{"formula": "polar orthorhombic Hf0.5Zr0.5O2 (space group 29) with cation-site Ca at 9.38% and compensating O vacancies on 4.69% of the O sublattice", "case": "zero stress, single Zr15Hf14Ca3O61 SQS cell, homogeneous polarization switching with polar and spacer layers interchanged", "xc": "DFT (PBEsol)", "remark": "the same calculation in r2SCAN+rVV10 missed its lab check; a more distorted form of the stress-free polar phase is lower; includes an atom's hop to another site; real films switch at far lower fields", "intrinsic Ec from the steepest slope of the path (forward) [MV/cm]": 4.1, "backward intrinsic coercive field (maximum-slope estimate from the switching path) [MV/cm]": 4.1}
{"formula": "wurtzite Al0.75Sc0.25N with Lu on 8.33% of the cation sites", "case": "stress-free, one quasi-random Al32Sc12Lu4N48 cell, uniform polarization reversal through the layered hexagonal structure", "xc": "DFT-LDA", "remark": "the same calculation in r2SCAN+rVV10 missed its lab check; real films switch at far lower fields", "intrinsic Ec from the steepest slope of the path (forward) [MV/cm]": 11.3, "backward intrinsic coercive field (maximum-slope estimate from the switching path) [MV/cm]": 10.0}